Simulation summary

1. HfO2 (P42/nmc, no. 137), +1.8% shear deformation between [001] and [110]: DFT (LDA) energy difference ΔE with respect to the unstrained lattice 0.393 meV/atom, τ_shear 0.675 GPa
2. ZrGeO4 (Cmmm, no. 65), (001) biaxial strain, ε = +0.75%: SG4 energy difference ΔE with respect to the unstrained lattice 1.213 meV/atom, mean in-plane stress σ∥ (positive = tensile) 2.668 GPa